crystal & symmetry & functional & remark & result & measured \\
\hline
Tl2C2O4 & P21/c & r²SCAN & - & optical dielectric constant 3.88; lattice contribution to the permittivity ε_latt 8.63; optical refractive index 1.97; linear birefringence 0.262; optical reflectivity at photon energies below Eg 0.107; electronic polarizability αe 15.1 Å³ per formula unit & - \\
wurtzite AlAs & P63mc & HSE & - & optical dielectric constant 8.15; optical refractive index 2.85; linear birefringence 0.057; optical reflectivity at photon energies below Eg 0.231; electronic polarizability αe 7.70 Å³ per formula unit & AlAs (F-43m): electronic permittivity 8.5, refractive index 3.2 (300 K) \\
FeF2 & Pbcn & HSE & - & optical dielectric constant 2.41; optical refractive index 1.55; linear birefringence 0.015; optical reflectivity at photon energies below Eg 0.047; electronic polarizability αe 2.80 Å³ per formula unit & FeF2 (tetragonal, P42/mnm): refractive index 1.524 (single crystal, at 589 nm, along c, 298 K) \\
SmNaSe2 & R-3m & r²SCAN and r²SCAN+rVV10 & - & optical dielectric constant 5.60; lattice contribution to the permittivity ε_latt 8.17; optical refractive index 2.37; linear birefringence 0.309; optical reflectivity at photon energies below Eg 0.165; electronic polarizability αe 15.1 Å³ per formula unit & - \\
ZnSnWO6 & P-31c & r²SCAN & - & optical dielectric constant 5.18; lattice contribution to the permittivity ε_latt 24.2; optical refractive index 2.28; linear birefringence 0.093; optical reflectivity at photon energies below Eg 0.152; electronic polarizability αe 14.0 Å³ per formula unit & - \\
PtOF2 & Pca2_1 & HSE & - & optical dielectric constant 4.63; optical refractive index 2.15; linear birefringence 0.404; optical reflectivity at photon energies below Eg 0.134; electronic polarizability αe 5.91 Å³ per formula unit & - \\
tavorite-type FeSO5H & - & r²SCAN+U and HSE06 & has imaginary modes & optical dielectric constant 3.30; optical refractive index 1.82; linear birefringence 0.095; optical reflectivity at photon energies below Eg 0.084; electronic polarizability αe 8.84 Å³ per formula unit; highest infrared-active longitudinal optical mode frequency 3701 cm^-1 & FeSO5H (phase not stated): refractive index 1.783 (at 589 nm, least principal value) \\
Ca2PO3N & Pnma & HSE & - & optical dielectric constant 3.26; optical refractive index 1.81; linear birefringence 0.041; optical reflectivity at photon energies below Eg 0.082; electronic polarizability αe 8.85 Å³ per formula unit & - \\
AlIrRuTi & F-43m & r²SCAN & - & optical dielectric constant 31.1; lattice contribution to the permittivity ε_latt 18.0; optical refractive index 5.57; linear birefringence 0.000; optical reflectivity at photon energies below Eg 0.484; electronic polarizability αe 12.1 Å³ per formula unit & - \\
Y3NTe3 & P2_1/c & HSE & - & optical dielectric constant 7.89; optical refractive index 2.81; linear birefringence 0.139; optical reflectivity at photon energies below Eg 0.226; electronic polarizability αe 32.7 Å³ per formula unit & - \\
Li2O2 & Pnma & HSE & - & optical dielectric constant 2.69; optical refractive index 1.64; linear birefringence 0.303; optical reflectivity at photon energies below Eg 0.059; electronic polarizability αe 2.77 Å³ per formula unit & - \\
WLaBO6 & P2_1 & r²SCAN & - & optical dielectric constant 3.77; lattice contribution to the permittivity ε_latt 9.90; optical refractive index 1.94; linear birefringence 0.048; optical reflectivity at photon energies below Eg 0.103; electronic polarizability αe 13.2 Å³ per formula unit & - \\
Ga2MnF6 & C2/c & r²SCAN+U and HSE06 & - & optical dielectric constant 2.32; lattice contribution to the permittivity ε_latt 4.68; optical refractive index 1.52; linear birefringence 0.055; optical reflectivity at photon energies below Eg 0.043; electronic polarizability αe 9.83 Å³ per formula unit & - \\
Sr6YFeB6O18 & R-3 & r²SCAN+U and HSE06 & - & optical dielectric constant 3.07; lattice contribution to the permittivity ε_latt 7.79; optical refractive index 1.75; linear birefringence 0.032; optical reflectivity at photon energies below Eg 0.075; electronic polarizability αe 38.5 Å³ per formula unit & - \\
Al3AgAs2Se2 & P-4m2 & HSE & - & optical dielectric constant 6.87; optical refractive index 2.62; linear birefringence 0.008; optical reflectivity at photon energies below Eg 0.200; electronic polarizability αe 30.1 Å³ per formula unit & - \\
MoO3 & P-1 & HSE & - & optical dielectric constant 4.97; optical refractive index 2.23; linear birefringence 0.343; optical reflectivity at photon energies below Eg 0.145; electronic polarizability αe 7.27 Å³ per formula unit & MoO3 (Pnma): electronic permittivity 5 (300 K, average over directions), refractive index 2.3 \\
CrN2 & P-6m2 & r²SCAN & - & optical dielectric constant 20.7; lattice contribution to the permittivity ε_latt 0.34; optical refractive index 4.55; linear birefringence 0.039; optical reflectivity at photon energies below Eg 0.409; electronic polarizability αe 4.83 Å³ per formula unit & - \\
Rb3TaO8 & I-42m & HSE & - & optical dielectric constant 2.53; optical refractive index 1.59; linear birefringence 0.018; optical reflectivity at photon energies below Eg 0.052; electronic polarizability αe 16.2 Å³ per formula unit & - \\
Y3SbO7 & Cmcm & r²SCAN & - & optical dielectric constant 3.92; lattice contribution to the permittivity ε_latt 20.6; optical refractive index 1.98; linear birefringence 0.007; optical reflectivity at photon energies below Eg 0.108; electronic polarizability αe 17.1 Å³ per formula unit & - \\
CrIn3O6 & R-3 & HSE & - & optical dielectric constant 4.22; optical refractive index 2.05; linear birefringence 0.032; optical reflectivity at photon energies below Eg 0.119; electronic polarizability αe 15.1 Å³ per formula unit & - \\
ScNiZnO4 & C2/c & HSE & - & optical dielectric constant 4.92; optical refractive index 2.22; linear birefringence 0.203; optical reflectivity at photon energies below Eg 0.143; electronic polarizability αe 10.3 Å³ per formula unit & - \\
BaLaScO4 & I4mm & r²SCAN & has imaginary modes & optical dielectric constant 4.46; optical refractive index 2.11; linear birefringence 0.057; optical reflectivity at photon energies below Eg 0.128; electronic polarizability αe 13.7 Å³ per formula unit; highest infrared-active longitudinal optical mode frequency 670 cm^-1 & - \\
ZrNa2Ge2O7 & P-1 & HSE & - & optical dielectric constant 3.01; optical refractive index 1.74; linear birefringence 0.064; optical reflectivity at photon energies below Eg 0.072; electronic polarizability αe 15.5 Å³ per formula unit & - \\
VAlO4 & P2/c & r²SCAN & - & optical dielectric constant 6.27; lattice contribution to the permittivity ε_latt 25.5; optical refractive index 2.50; linear birefringence 0.329; optical reflectivity at photon energies below Eg 0.184; electronic polarizability αe 8.31 Å³ per formula unit & - \\